Compound & Case & Theory & Remark & Result \\
\hline
HfO₂ (amorphous, 6.7 surface F per nm²) & surface F atom (bonded to Hf, and to Mo of the adsorbate; 2.0 Å below the adsorbate-free surface's top heavy atom) beside intact adsorbed MoO2Cl2, coverage 0.84 per nm² & r2SCAN on r2SCAN+rVV10 geometries & one small patch, and a learned potential made the glass; the surface is metastable, as it has a lower form; at best metastable, as a reacted form is lower & Bader charge of F (ground state) -0.75 e; Bader charge of F (with the core hole, counting its charge) -0.03 e \\
Pt(111)/monoclinic HfO₂(010)/Pt(111) stack & added F atom (bonded to 2 Hf at 2.11 to 2.35 Å with an angle of 144°; 2.4 Å into the monoclinic HfO2(010) from the electrode's outer plane) at F on O's site (2.4 Å into the monoclinic HfO2(010) from the electrode's outer plane) in a stack & DFT (r2SCAN) & one small model of the interface & Bader charge of F (ground state) -0.80 e; gain of electrons on the atom with a core hole (in the bands within about 1 eV of the Fermi level) -0.01 \\